Within ωB97X-D3(BJ), the complex of Ti(CH3)2Br2 with Al(CH3)2Br formed when Ti(CH3)Br3 and Al(CH3)3 exchange ligands in the gas phase (singlet state) is found to have an aluminum–bromine distance for the bond that the reaction forms of 2.43 Å and a Mayer bond order of the Al–Br bond formed in the reaction of 0.60.